Computed values

At the MACE-MPA-0 (machine-learned potential) level, La2NTe (P4/nmm) shows a C11 of 67.29 GPa, a C12 of 72.83 GPa, a C13 of 9.80 GPa, a C33 of 99.97 GPa and a C44 of 15.02 GPa. At the r²SCAN level, the (1 1 0) facet of Ti3In (Fm-3m) (4.6 Å thick layer) (remark: doubtful: the cells may differ in a second way, such as a distortion that only some of them made, so their differences needn't come from the stated change) shows a surface formation energy of 1.64 J m⁻².